Computed values

At the PBE+D3(BJ) level, a two-dimensional crystal of InGaTe2 (bilayer, 180° twist, Te above a hollow site) (remark: doubtful) shows an ionization energy of 4.80 eV.
At the HSE06+D3(BJ)-ATM level, a sheet of HfSe2 (two layers, parallel, Se over Se) shows an ionization energy of 5.99 eV.
At the DFT-LDA level, a two-dimensional crystal of MoSeTe (two stacked monolayers, same orientation, selenium over hollow sites) (remark: doubtful) shows an ionization energy of 4.33 eV.
According to PBE+D3(BJ), a sheet of Bi2SeTe2 (two layers, parallel, Te over Bi) has an ionization energy of 5.11 eV.
At the r2SCAN meta-GGA level, a two-dimensional crystal of SnS2 shows an ionization energy of 7.07 eV.
At the PBE+D3(BJ) level, a two-dimensional crystal of GaSe (2L, θ = 180°, Se atop Ga) shows an ionization energy of 5.49 eV.
According to DFT-LDA, a two-dimensional crystal of GeC (bilayer, 0° twist, C atop Ge) (remark: doubtful) has an ionization energy of 4.77 eV.
According to r²SCAN+D3(BJ)+SOC, a sheet of PtS2 (two layers, turned 180°, S over S) has an ionization energy of 6.35 eV.
According to HSE06 hybrid DFT, a two-dimensional crystal of InGaS2 (2L, θ = 180°, S atop Ga) (remark: doubtful) has an ionization energy of 6.27 eV.
According to rev-vdW-DF2, a two-dimensional crystal of MoSe2 has an ionization energy of 5.54 eV.
At the optB88-vdW level, a two-dimensional crystal of CaCl2 (bilayer, parallel stacking, Cl above subsurface Cl) shows an ionization energy of 8.14 eV.
At the rev-vdW-DF2 level, a sheet of PbHgTe2 (two layers, turned 180°, Te over Te) (remark: doubtful) shows an ionization energy of 5.24 eV.